With harmonic transition-state theory on r²SCAN+rVV10//rev-vdW-DF2, we obtain for the reaction CoCp(CO)2* → CoCp(CO)* + CO* on Al/Co-terminated CoAl(110) (remark: the same calculation in rev-vdW-DF2 missed its lab check on barriers; the program warned about an electronic state; it probably has a faster way to split; the slab's lower magnetic state isn't used) a log10 k_fwd (s⁻¹) at 200 °C of 12.3, a log10 k_fwd (s⁻¹) at 300 °C of 12.2, a log10 k_fwd (s⁻¹) at 400 °C of 12.2, a log10 of the reverse reaction rate per site in s⁻¹ at unit coverages and 300 °C of 3.5 and a log10 of the reaction probability per incident gas molecule at 300 °C of 0.0.
With HSE06 on r²SCAN geometries, we obtain for an O atom (bonded to 2 In and 1 Ga; 3.85 Å from the defect) at interstitial H (charge +1; as a hydroxyl; nearest metals In at 2.5 Å, In at 2.6 Å, In at 2.8 Å, In at 2.9 Å and In at 2.9 Å) in amorphous In-Ga oxide (In:Ga = 3:1) (remark: such values missed their lab check; a learned potential made the glass) a NQCC C_Q for ¹⁷O of 5.88 MHz.
Calculations on Te on S's site in 3R-MoS2 [R3m] (on the 3a site with 3 Mo neighbours at a mean 2.40 Å, with the pure elements as reservoirs) with DFT-HSE06 (remark: not checked against measurements) yield a defect formation energy with EF halfway between the VBM and CBM of 1.13 eV, a stable charge state q at midgap EF of 0.00 e and a formation energy (charge 0, Fermi level at VBM) of 1.13 eV.
With LAK with a full core hole on r²SCAN geometries, we obtain for an O atom (of a hydroxyl; neighbours Zn at 2.04 Å (which has 5 O), Ga at 2.17 Å (6 O), In at 2.32 Å (6 O); H at 0.986 Å; 0.99 Å from the defect) at interstitial H (charge +1; as a hydroxyl; nearest metals Zn at 2.2 Å, In at 2.6 Å, Ga at 2.7 Å, In at 2.8 Å and Ga at 2.9 Å) in glassy InGaZnO4 (broadening of 1 eV, energy axis shifted so the ZnO peak matches experiment) (remark: such values missed their lab check; a learned potential made the glass) an O K-edge absorption onset at a cross section of 0.25 Mb of 533.72 eV, an absorption-weighted mean photon energy ⟨E⟩ at the O K edge from 528 to 548 eV of 539.17 eV, a 1st peak energy in O K-XANES (of 2 peaks) of 536.9 eV and an O K-edge absorption peak energy (2nd of 2 peaks) of 539.9 eV.